DFT results

Calculations on Co2Ga3 (P-3m1) with G₀W₀@r²SCAN yield a hot-electron lifetime at 2 eV (G0W0) of 5.0 fs, an electron inelastic mean free path λ at 2 eV in the G0W0 approximation of 3.6 nm, an electron inelastic mean free path λ at 5 eV in the G0W0 approximation of 2.35 nm, a hot-hole lifetime at 2 eV (G0W0) of 1.8 fs and a G0W0 hole inelastic mean free path at 2 eV of 0.3 nm.
Calculations on stannite-type CdCu2GeTe4 with r²SCAN yield a magnetic moment of 0.00 μ_B/atom.
Calculations on double perovskite Ba2InNbO6 with HSE06 yield a computed minimum direct energy gap of 5.17 eV and a computed band-gap energy (incl. SOC) of 5.12 eV.
With Boltzmann equation in r²SCAN, we obtain for the lanthanum iridium oxide La2IrO6 (P21/c, No. 14) a r2SCAN coherence fraction κ_C/(κ_P + κ_C) at 300 K of 7.20 % and a mean relative phonon linewidth at 300 K (r2SCAN) of 2.5 %.
With r²SCAN, we obtain for the yttrium zirconium nitride YZr4N4 (I4/m, No. 87) a current spin polarization (I_maj − I_min)/(I_maj + I_min) of 0.00 %, a minimum plasma frequency over all directions of 3.63 eV, a largest principal plasma frequency of 4.84 eV, a ρλ product of 16.9 10⁻¹⁶ Ω m², a ρλ along the best axis of 13.9 10⁻¹⁶ Ω m² and a resistivity–mean free path product along the least favorable axis of 19.0 10⁻¹⁶ Ω m².
Calculations on Na2O3S (P-3, No. 147) with derived from AMSET without the carriers' screening of phonons (r²SCAN's bands fitted to HSE06's, with spin-orbit coupling), and from the phonons' Boltzmann equation (r²SCAN) yield a maximum n-type thermoelectric figure of merit at 600 K (κ_L scaled from 300 K) of 0.126.
Calculations on intermetallic FeCo2Sn3 (Pmma, No. 51) with r²SCAN yield a mean atomic volume of 17.5 Å3/atom.
With HSEsol, we obtain for Ag2HgSe2SiTe2 (C2, No. 5) a mean atomic volume of 27.7 Å3/atom.
Calculations on ordered ZnSe0.75S0.25 (I-42m, No. 121) (temperature: 300) with r²SCAN+rVV10 yield a lattice thermal conductivity along the c axis at 300 K (BTE, r2SCAN) of 18.33 W/mK.
Calculations on AsInSZn (R3m, No. 160) with r²SCAN+rVV10 yield a LTC in the direction of easiest heat flow at 300 K from the phonon Boltzmann equation at the r2SCAN level of 8.72 W/mK.
Calculations on a (001)-oriented surface of lanthanum nickel aluminum silicide La2Ni4AlSi3 (P-4m2, No. 115) (no spin) with r²SCAN yield a specific surface energy of 1.61 J m⁻².
With r²SCAN, we obtain for Ca4GdSe5 (I4/m) a mean atomic volume of 25.7 Å3/atom.
Calculations on Hg2SSe2Zn (Cmc21, No. 36) with r²SCAN+rVV10 yield a shear modulus μ of 18 GPa and an E-modulus of 48 GPa.
With strained cells' levels (r²SCAN, without spin-orbit coupling), we obtain for the magnesium zinc sulfide MgZn2S3 (Cmc21, No. 36) a deformation potential E_def of the valence band of 1.5 eV.
Calculations on Ag2CdSeSiTe3 (P1, No. 1) with HSE06 yield a computed minimum direct energy gap of 1.54 eV.
Calculations on La2Si3O9 (P63/m) with r²SCAN with the gap of HSE06, with independent particles yield a film extinction coefficient at 365 nm of 0.00 and a thin-film refractive index (n) at λ = 365 nm of 1.73.
With r²SCAN, we obtain for Dy3P2Se (P-3m1, No. 164) a bulk modulus of 90 GPa.
Calculations on the (10-12) surface of TaVB4 (P6/mmm) with r²SCAN yield a specific surface energy of 1.91 J m⁻².
Calculations on intermetallic SrAl4 (I4/mmm, No. 139) with r²SCAN yield a density of 2.92 g/cm³, a formation energy with respect to competing phases of -68 meV per atom, a cohesion energy of 3.49 eV atom⁻¹ and a DOS(E_F) of 0.25 per eV per atom. In the lab, it shows a density of 2.948 g/cm³ (X-ray density).
Calculations on BaO6TeZr (P-31c, No. 163) with r²SCAN yield a shear modulus μ of 38 GPa and an E-modulus of 100 GPa.
With G₀W₀@r²SCAN, we obtain for Ca4S3 (I-43d) (start: r²SCAN) a quasiparticle renormalization factor Z at E_F from G₀W₀ on top of r²SCAN of 0.631, a G0W0/r2SCAN relative band narrowing at E_F of 1 % and a r2SCAN+G0W0 occupied QP bandwidth of 0.68 eV.
With Boltzmann equation in r²SCAN, we obtain for BaO6SiTe (P312, No. 149) a Wigner coherence term as a fraction of the total lattice thermal conductivity at 300 K (r2SCAN, Boltzmann transport) of 1.90 %, a r2SCAN Boltzmann-transport lattice thermal conductivity anisotropy (highest/lowest direction) at 300 K of 2.12, a lattice contribution to the thermal conductivity along the least conducting axis at 300 K, calculated by solving the BTE with the r²SCAN functional of 4.97 W/mK, a mean relative phonon linewidth at 300 K (BTE, r2SCAN) of 1.02 %, a κ_l,avg (300 K, phonon BTE, r2SCAN) of 8.68 W/mK and a r²SCAN κ_l,avg at T = 300 K and grain size d = 20 nm of 3.73 W/mK.
Calculations on the potassium strontium niobium oxide KSrNb2O6 (P4/mmm, No. 123) with r²SCAN+rVV10 yield a mean atomic volume of 12.9 Å3/atom.
With r²SCAN, we obtain for the cesium chromium telluride CsCr2Te4 (P2/m, No. 10) a bulk modulus of 25 GPa.
Calculations on the yttrium gold silicide Y5Au2Si2 (Cmce, No. 64) with r²SCAN yield a density of 6.84 g/cm³, a formation energy with respect to competing phases of 34 meV per atom, a cohesion energy of 4.93 eV atom⁻¹ and a DOS(E_F) of 0.71 per eV per atom.
With r²SCAN, we obtain for intermetallic Sc2Co2Ni15 (P63/mmc, No. 194) a magnetic moment of 0.59 μ_B/atom.
With linear response in r²SCAN, we obtain for the yttrium aluminum selenide Y4AlSe3 (Pm-3m, No. 221) an electron-phonon coupling constant λ of 0.21.
Calculations on a (221)-oriented surface of tantalum germanide TaGe (P213, No. 198) with r²SCAN yield a specific surface energy of 2.09 J m⁻².
Calculations on intermetallic Mn2AgZn9 (P4/mmm, No. 123) with r²SCAN yield a mean atomic volume of 14.2 Å3/atom.
Calculations on hexagonal perovskite Ba3O9Ru2Tm with r²SCAN yield a shear modulus μ of 62 GPa and an E-modulus of 162 GPa.
Calculations on intermetallic LiSr3Sn (Cmcm, No. 63) with r²SCAN+rVV10 yield a magnetic moment of 0.00 μ_B/atom.
With r²SCAN, we obtain for the (11-23) surface of Pd3S2 (R32) a specific surface energy of 0.74 J m⁻².